compound & method & remark & result \\
\hline
amorphous La59Hf29Al12 oxide & r²SCAN+rVV10 & a learned potential made the glass & density 6.828 g/cm³; Young's modulus 101.361 GPa; mean coordination of the cations 6.298; mean bond length 2.321 Å; formation energy -3.697 eV/atom \\
a-Sn$_{24.6}$Ga$_{10.5}$O$_{64.9}$ & DFT (r2SCAN) & a learned potential made the glass & static dielectric constant 14.167 \\